pyrite-type GeN2 in Pa-3, biaxial ε∥ = +1.5%, (001) plane / GGA-PBEsol / ε(0): 17.0
Rb2SiP2 in Ibam, lattice parameters set to K2SiP2 values / r²SCAN / ε(0): 8.2
Mg2CdZnO4 in I-42m, +2.4% biaxial strain in the (001) plane / r²SCAN / ε(0): 7.5
3C-SiC in F-43m, shear strain of +0.75% between the [110] and [001] directions / r2SCAN+D4 / ε(0): 9.8; vs expt.: unstrained SiC (3C, F-43m): static permittivity 10
Nb2SrO6 in C2/m / GGA-PBEsol / ε(0): 15.5; vs expt.: Nb2SrO6 (P21/c): static permittivity 20.1 (ceramic, microwave frequency)
Zn2CdMg3Se6 in P3m1 / GGA-PBEsol (remark: doubtful) / ε(0): 8.9
ScLu2Li3Te6 in P-31m / GGA-PBEsol (remark: doubtful) / ε(0): 21.4
MgGePAs in I2_12_12_1 / GGA-PBEsol (remark: doubtful) / ε(0): 13.2
Tl3La3S3TeSe2 in Cm, shear strain of +1.8% between the [100] and [010] directions / GGA-PBEsol / ε(0): 21.4
ordered ZnSn0.5Si0.5N2 in I-4, biaxial ε∥ = +1%, (001) plane / r2SCAN+D3(BJ) / ε(0): 10.6
Cs2ZnF4 in I4/mmm, on the lattice of Fr2ZnF4 / GGA-PBEsol / ε(0): 10.3
ordered Al0.5Ga0.5O in Imm2 / r2SCAN+D3(BJ)-ATM / ε(0): 10.0